Formula	Symmetry	Case	Functional	Result	measured
Pt₃Se₄	R3̄m	-	r²SCAN	mass per unit volume 10.30 g/cm3; ΔE vs. competing phases 28 meV atom⁻¹; energy of cohesion 4.27 eV/atom; density of states at the Fermi level 0.32 per eV per atom	-
SrPd5	P6/mmm	-	vdW-DF-cx	mass per unit volume 9.43 g/cm3; ΔE vs. competing phases -2 meV atom⁻¹; density of states at the Fermi level 0.89 per eV per atom	density 9.266 g/cm³ (Cu5Ca type)
Ti₄Ni₂P₃	Amm2	-	r²SCAN	mass per unit volume 5.67 g/cm3; ΔE vs. competing phases 15 meV atom⁻¹; energy of cohesion 5.36 eV/atom; density of states at the Fermi level 0.55 per eV per atom	-
Ba2Zn7F18	P-1	-	r²SCAN	mass per unit volume 5.23 g/cm3; ΔE vs. competing phases -9 meV atom⁻¹; energy of cohesion 4.09 eV/atom	-
LuRe2	P63/mmc	-	r²SCAN	mass per unit volume 16.90 g/cm3; ΔE vs. competing phases -198 meV atom⁻¹; energy of cohesion 6.69 eV/atom; density of states at the Fermi level 0.67 per eV per atom	-
Ba₂Mg₃H₁₀	C2/m	-	r²SCAN	mass per unit volume 3.12 g/cm3; ΔE vs. competing phases -2 meV atom⁻¹; energy of cohesion 2.64 eV/atom	-
tricalcium uranate	P2₁/c	-	r²SCAN	mass per unit volume 5.34 g/cm3; ΔE vs. competing phases 25 meV atom⁻¹; energy of cohesion 6.27 eV/atom	-
CaAg10Al2	Immm	-	r²SCAN	mass per unit volume 8.13 g/cm3; ΔE vs. competing phases 28 meV atom⁻¹; energy of cohesion 3.02 eV/atom; density of states at the Fermi level 0.33 per eV per atom	-
CdZn₂O₃	Imm2	-	r²SCAN	mass per unit volume 6.15 g/cm3; ΔE vs. competing phases 46 meV atom⁻¹; energy of cohesion 3.55 eV/atom	-
Ho₂Fe₃Al	R3̄m	-	r²SCAN	mass per unit volume 8.53 g/cm3; ΔE vs. competing phases 27 meV atom⁻¹; density of states at the Fermi level 0.70 per eV per atom	-
Pd₆Ag₃As	C2/m	no spin	r²SCAN	mass per unit volume 10.92 g/cm3; energy of cohesion 3.77 eV/atom; density of states at the Fermi level 0.398 per eV per atom	-
Sn₅Se₆	R3̄m	-	optB86b-vdW	mass per unit volume 6.02 g/cm3; ΔE vs. competing phases 9 meV atom⁻¹; density of states at the Fermi level 0.44 per eV per atom	-
thulium(III) telluride	Fddd	-	r2SCAN+rVV10	mass per unit volume 7.25 g/cm3; ΔE vs. competing phases -75 meV atom⁻¹	-
TaNiP2	Pnma	-	r²SCAN	mass per unit volume 9.18 g/cm3; ΔE vs. competing phases 8 meV atom⁻¹; energy of cohesion 5.59 eV/atom; density of states at the Fermi level 0.26 per eV per atom	-
Nd₃NTe₃	Pnma	-	HSE06	mass per unit volume 6.53 g/cm3; ΔE vs. competing phases 25 meV atom⁻¹	-
BaMgGe	P4/nmm	-	r²SCAN	mass per unit volume 4.48 g/cm3; ΔE vs. competing phases -100 meV atom⁻¹; density of states at the Fermi level 0.08 per eV per atom	density 4.56 g/cm³ (anti-PbFCl type, from cell volume, X-ray)